Simulation summary

| crystal | system | theory | remark | result |
|---|---|---|---|---|
| pristine tungsten (100) surface | one impact of a neutral 8 eV He atom, incident along the normal, on a line that passes 1.08 Å from W at the top and 1.44 Å from W 1.5 Å below the top, slab at 0 K | r²SCAN molecular dynamics | one trajectory, not a mean | kinetic energy of the atoms that stay (at the run's end, after 115 fs) 0.16 eV; gain in potential energy (at the run's end, after 115 fs) 0.43 eV; energy carried off by the damping that stands for the surrounding solid (at the run's end, after 115 fs) 0.03 eV |
| clean Si(100) surface with the p(2×2) buckled-dimer reconstruction | one impact of a neutral 25 eV Ar atom, incident along the normal, aimed at a point 0.1 Å from the middle of the widest gap between the top atoms, on a line that passes 2.00 Å from Si 1.4 Å below the top and 0.10 Å from Si 2.7 Å below the top, slab at 0 K | r²SCAN molecular dynamics | the slab is thin for this impact; one trajectory, not a mean | kinetic energy of the atoms that stay (at the run's end, after 700 fs) 2.48 eV; gain in potential energy (at the run's end, after 700 fs) 8.20 eV; energy carried off by the damping that stands for the surrounding solid (at the run's end, after 700 fs) 13.78 eV |
| bare Pt(111) | one impact of a neutral 6.8 eV Xe atom, incident at 45° from the normal, on a line that passes 1.59 Å from Pt at the top and 1.69 Å from Pt at the top, slab at 0 K | r²SCAN molecular dynamics | one trajectory, not a mean | kinetic energy of the atoms that stay (at the run's end, after 413 fs) 0.98 eV; gain in potential energy (at the run's end, after 413 fs) 1.13 eV; energy carried off by the damping that stands for the surrounding solid (at the run's end, after 413 fs) 0.71 eV |